Calculated properties

Crystal; Symmetry; Case; Method; Remark; Result
diamond-cubic Ge; Fd-3m; N on Ge's site next to Sn on Ge's site, in its lowest form at each charge; HSE06; -; "transition level above valence band (0/-1) 0.46 eV; pressure coefficient of the transition level's height above the valence band (0/-1) 20 meV/GPa; pressure coefficient of the transition level's depth below the conduction band (0/-1) 31 meV/GPa"
adlayer of AlCl on the Al-terminated (10-11) surface of Ni2Al3; -; supercell area of 1.21 nm²; RPBE//rev-vdW-DF2; not checked against measurements; "mean adsorption energy per adsorbate (negative if bound) (0.8 per nm²) -2.11 eV; mean adsorption energy per adsorbate (negative if bound) (5.8 per nm²) -1.73 eV; mean adsorption energy per adsorbate (negative if bound) (8.3 per nm²) -1.53 eV; mean adsorption energy per adsorbate (negative if bound) (9.9 per nm²) -1.35 eV"
HN(CH3)2* → N(CH3)2* + H* step on the (101) face of Al/Cu-terminated θ-CuAl2; -; -; optB88-vdW//rev-vdW-DF2; not checked against measurements; reaction energy (each species adsorbed separately) -0.25 eV
ferroelectric orthorhombic hafnium(IV) oxide; -; Y_Hf center, charge +1, spin 1, about C1 symmetry, nucleus: O with 3 Hf at 2.06 to 2.30 Å and 1 O at 2.32 Å, 2.81 Å from the atom with the most spin; HSE06; "a lower, rearranged state exists; the defect's images may have set the spin's place; the electron may be partly the host's own"; net p spin on the atom (in its PAW sphere) 0.310 electrons
zircon-type hafnium(IV) silicate; -; (Ti_Hf–V_O) defect complex, most stable geometry for each charge state; HSE06; not checked against measurements; "relaxation volume (charge +2, Fermi level at the valence band top) -3.2 Å³; relaxation volume (charge +2, Fermi level at the conduction band bottom) 4.7 Å³; slope of the formation energy with tensile biaxial strain in the (001) plane (charge +2, Fermi level at the valence band top) 52 meV/%; slope of the formation energy with tensile strain under uniaxial stress along [100] (charge +2, Fermi level at the valence band top, minimum over orientations) -84 meV/%; slope of the formation energy with tensile strain under uniaxial stress along [100] (charge +2, Fermi level at the valence band top, maximum over orientations) 134 meV/%"
monoclinic gallium sesquioxide; -; (Be_Ga–F_O) defect complex, charge +1, spin 1/2, on the Ga site with 4 O at a mean 1.84 Å and the O site with 3 Ga at a mean 1.91 Å, about C1 symmetry, nucleus: Ga with 4 O at 1.81 to 1.93 Å, 1.93 Å from the atom with the most spin; DD-PBE0 on HSE06 geometries; -; "quadrupole coupling eQVzz/h of ⁶⁹Ga 31.1 MHz; net spin on the atom (in its Voronoi cell) -0.007 electrons"
the reaction hfac* + O* → CF3C(O)CC(CF3)O* + OH* on Ir(100); -; hfac: hexafluoroacetylacetonate; rev-vdW-DF2; the barrier may be too low, as DFT didn't follow the whole path; "C-H distance in the transition state (breaking bond) 1.58 Å; H-O distance in the transition state (forming bond) 1.11 Å; magnitude of the transition state's imaginary frequency (rigid slab) 487 cm-1; net Bader charge on the adsorbate in the transition state -1.67 e; zero-point correction to the forward barrier -0.15 eV"
w-aluminium nitride; -; Re_Al center, charge -1, spin 5/2, about C3v symmetry, nucleus: Al with 4 N at 1.85 to 1.90 Å, 3.02 Å from the atom with the most spin, mean of 9 alike; r2SCAN on HSE06 geometries; the isotropic part lacks core polarization; "isotropic ²⁷Al hyperfine coupling a 3.31 MHz; axial ²⁷Al hyperfine coupling b (A∥ = a + 2b) -0.42 MHz"